We ran HSE12+SOC on TiZrGe (I4/mmm) and found that its calculated band gap is 0.00 eV.
We ran hybrid DFT (HSE06) on TiNbO4 (I-4m2) (-1% axial strain in the [001] direction) and found that its calculated band gap is 0.00 eV.